Computed values

When a Ga atom (bonded to 4 O; 2.81 Å from the defect) at an O vacancy holding one H (charge +1; as H on metal; the missing O was bonded to 2 Ga and 1 Zn; nearest metals Ga at 1.6 Å, Zn at 2.3 Å, Ga at 2.8 Å, Ga at 2.8 Å and Ga at 3.2 Å) in amorphous Ga-Zn-O with Ga:Zn = 5:1 is calculated with LAK on r2SCAN geometries (remark: such values missed their lab check; a learned potential made the glass), the nuclear quadrupole coupling constant C_Q of ⁷¹Ga is 29.1 MHz. We ran HSE06 on r2SCAN geometries on a Ga atom (bonded to 4 O; 3.84 Å from the defect) at an O vacancy (charge +2; the missing O was bonded to 1 In and 2 Ga; nearest metals Ga at 1.7 Å, Ga at 2.0 Å, In at 2.5 Å, Ga at 3.0 Å and Ga at 3.0 Å) in amorphous In-Ga-O with In:Ga = 1:2 (remark: such values missed their lab check; a learned potential made the glass; the sign means little, as η is near 1) and found that its nuclear quadrupole coupling constant C_Q of ⁷¹Ga is 18.5 MHz. When a Ga atom (bonded to 4 O at 1.86 to 1.88 Å) in amorphous In-Ga-O with In:Ga = 1:5 (melt-quench model no. 8, without defects) is calculated with LAK on r2SCAN geometries (remark: such values missed their lab check; a learned potential made the glass), the nuclear quadrupole coupling constant C_Q of ⁷¹Ga is 17.2 MHz. We ran HSE06 on r2SCAN geometries on a Ga atom (bonded to 4 O; 3.45 Å from the defect) at interstitial H (charge +1; as a hydroxyl; nearest metals In at 2.7 Å, In at 2.7 Å, In at 2.8 Å, Ga at 3.0 Å and Ga at 3.4 Å) in amorphous In-Ga-O with In:Ga = 1:1 (remark: such values missed their lab check; a learned potential made the glass) and found that its nuclear quadrupole coupling constant C_Q of ⁷¹Ga is 19.1 MHz. When a Ga atom (bonded to 4 O; 3.90 Å from the defect) at interstitial H (charge -1; as H on metal; nearest metals Ga at 1.7 Å, Zn at 1.8 Å, Ga at 2.7 Å, Ga at 3.1 Å and In at 3.2 Å) in amorphous In-Ga-Zn oxide (In:Ga:Zn = 2:3:1) is calculated with HSE06 on r2SCAN geometries (remark: such values missed their lab check; a learned potential made the glass; usually not the lowest form at this charge), the nuclear quadrupole coupling constant C_Q of ⁷¹Ga is -9.3 MHz. When a Ga atom (bonded to 5 O at 1.85 to 2.03 Å) in amorphous Ga-Zn oxide (Ga:Zn = 2:1) (defect-free, quenched sample 3) is calculated with r2SCAN with semicore states (remark: such values missed their lab check; a learned potential made the glass), the nuclear quadrupole coupling constant C_Q of ⁷¹Ga is -16.9 MHz. We ran r2SCAN on a Ga atom (bonded to 4 O; 3.46 Å from the defect) at interstitial H (charge -1; as H on metal; nearest metals In at 1.8 Å, Zn at 2.1 Å, Ga at 2.7 Å, Zn at 3.1 Å and Ga at 3.5 Å) in amorphous multicomponent oxide with In, Ga and Zn cations in a mole ratio of 3:2:1 (remark: such values missed their lab check; a learned potential made the glass; usually not the lowest form at this charge) and found that its nuclear quadrupole coupling constant C_Q of ⁷¹Ga is 11.1 MHz and its asymmetry parameter of the nuclear quadrupole interaction is 0.55. We ran LAK on r2SCAN geometries on a Ga atom (bonded to 5 O; 3.57 Å from the defect) at an O vacancy with one H 3.0 Å away (charge -1; as H on metal; the missing O was bonded to 3 Ga; the metals nearest to the vacant site are Ga at 1.5 Å, Ga at 1.8 Å, Ga at 2.3 Å, Ga at 3.2 Å and Ga at 3.5 Å) in amorphous-phase Ga2O3 (remark: such values missed their lab check; a learned potential made the glass; metals trap two of the electrons) and found that its nuclear quadrupole coupling constant C_Q of ⁷¹Ga is -10.6 MHz. We ran HSE06 on r2SCAN geometries on a Ga atom (bonded to 6 O; 3.65 Å from the defect) at interstitial H (charge -1; as H on metal; nearest metals Ga at 1.7 Å, In at 2.3 Å, Ga at 2.9 Å, Ga at 3.2 Å and In at 3.3 Å) in amorphous In-Ga-O with In:Ga = 3:1 (remark: such values missed their lab check; a learned potential made the glass; usually not the lowest form at this charge) and found that its nuclear quadrupole coupling constant C_Q of ⁷¹Ga is 13.1 MHz. When a Ga atom (bonded to 3 O; to 4 O without the defect; 1.34 Å from the defect) at an O vacancy with one H 3.9 Å away (charge -1; as H on metal; the missing O was bonded to 3 Ga; the metals nearest to the vacant site are Ga at 1.3 Å, Ga at 1.5 Å, Zn at 1.8 Å, Zn at 3.2 Å and Zn at 3.3 Å) in amorphous Ga-Zn oxide (Ga:Zn = 1:1) is calculated with r2SCAN (remark: such values missed their lab check; a learned potential made the glass; metals trap two of the electrons), the nuclear quadrupole coupling constant C_Q of ⁷¹Ga is 18.4 MHz and the asymmetry parameter of the nuclear quadrupole interaction is 0.67. We ran HSE06 on r2SCAN geometries on a Ga atom (bonded to 5 O; 3.35 Å from the defect) at interstitial H (charge -1; as H on metal; nearest metals Ga at 1.7 Å, Zn at 1.8 Å, Ga at 2.8 Å, Ga at 3.0 Å and Ga at 3.1 Å) in amorphous multicomponent oxide with In, Ga and Zn cations in a mole ratio of 1:4:1 (remark: such values missed their lab check; a learned potential made the glass; usually not the lowest form at this charge) and found that its nuclear quadrupole coupling constant C_Q of ⁷¹Ga is 17.8 MHz. We ran r2SCAN on a Ga atom (bonded to 5 O; 3.72 Å from the defect) at an O vacancy holding one H (charge -1; as H on metal; the missing O was bonded to 2 Ga and 1 Zn; nearest metals Ga at 1.4 Å, Ga at 2.1 Å, Zn at 2.6 Å, Ga at 2.9 Å and Ga at 3.1 Å) in amorphous multicomponent oxide with In, Ga and Zn cations in a mole ratio of 1:2:1 (remark: such values missed their lab check; a learned potential made the glass; it may ionize in a larger cell; metals trap two of the electrons, and in HSE06 such forms are almost never as stable as charge +1; the sign means little, as η is near 1) and found that its nuclear quadrupole coupling constant C_Q of ⁷¹Ga is -8.6 MHz and its asymmetry parameter of the nuclear quadrupole interaction is 0.99. We ran HSE06 on r2SCAN geometries on a Ga atom (bonded to 4 O; to 5 O without the defect; 2.38 Å from the defect) at an O vacancy (charge +2; the missing O was bonded to 1 In, 2 Ga and 1 Zn; nearest metals In at 2.1 Å, Zn at 2.3 Å, Ga at 2.4 Å, Ga at 2.4 Å and In at 2.8 Å) in amorphous multicomponent oxide with In, Ga and Zn cations in a mole ratio of 1:3:2 (remark: such values missed their lab check; a learned potential made the glass) and found that its nuclear quadrupole coupling constant C_Q of ⁷¹Ga is 18.4 MHz. When a Ga atom (bonded to 5 O; 3.47 Å from the defect) at an O vacancy (charge 0; the missing O was bonded to 2 In and 1 Ga; nearest metals Ga at 1.6 Å, In at 2.0 Å, In at 2.6 Å, In at 3.1 Å and In at 3.4 Å) in amorphous In-Ga-O with In:Ga = 2:1 is calculated with r2SCAN (remark: such values missed their lab check; a learned potential made the glass), the nuclear quadrupole coupling constant C_Q of ⁷¹Ga is -10.0 MHz and the asymmetry parameter of the nuclear quadrupole interaction is 0.72. When a Ga atom (neighbours O at 1.88, 1.96, 1.96 and 2.01 Å; H at 1.66 Å; nearest metal In at 2.95 Å; 1.66 Å from the defect) at an O vacancy with one H 2.8 Å away (charge -1; as H on metal; the missing O was bonded to 3 In and 1 Ga; the metals nearest to the vacant site are Ga at 1.4 Å, In at 2.0 Å, In at 2.5 Å, In at 3.6 Å and Ga at 3.9 Å) in amorphous In-Ga-Zn oxide (In:Ga:Zn = 3:1:1) is calculated with r2SCAN (remark: such values missed their lab check; a learned potential made the glass; metals trap two of the electrons, and in HSE06 such forms are almost never as stable as charge +1), the nuclear quadrupole coupling constant C_Q of ⁷¹Ga is 14.2 MHz and the asymmetry parameter of the nuclear quadrupole interaction is 0.30. When a Ga atom (bonded to 4 O; 2.12 Å from the defect) at an O vacancy with one H 4.0 Å away (charge -1; as H on metal; the missing O was bonded to 1 Ga and 2 Zn; the metals nearest to the vacant site are Zn at 1.4 Å, Zn at 1.7 Å, Ga at 2.1 Å, Ga at 3.1 Å and Zn at 3.2 Å) in amorphous Ga-Zn-O with Ga:Zn = 1:2 is calculated with HSE06 on r2SCAN geometries (remark: such values missed their lab check; a learned potential made the glass; metals trap two of the electrons, and in HSE06 such forms are almost never as stable as charge +1), the nuclear quadrupole coupling constant C_Q of ⁷¹Ga is 36.8 MHz.